DFT results

[PBEsol on r2SCAN geometries] Al in Fm-3m, Ag on Al's site (remark: not checked against measurements): heat of solution of Ag from bulk silver = -0.04 eV
[r2SCAN+rVV10] borosilicate glass with four B to 15 Si (modelled as Si30B8O72), one CO2 molecule, at one cell's lowest site, centred 3.32 Å from the nearest atom of the undisturbed glass, closest contact O to O 3.08 Å (remark: not checked against measurements; the glass is a bond-switching model): insertion energy (from the gas phase, negative when bound) = -0.46 eV, change in zero-point energy on dissolution = 0.02 eV
[optB86b-vdW on r2SCAN geometries] V2AlC in P63/mmc, Fe on C's site (remark: not checked against measurements): defect formation energy of dissolved Fe, carbon chemical potential from diamond, Fe from its bulk = 4.45 eV
[r2SCAN] Ni₂Si in Pnma, No. 62, Sc_Si center (remark: not checked against measurements): dissolution energy of Sc with elemental bulk Sc and Si as reference states = 0.65 eV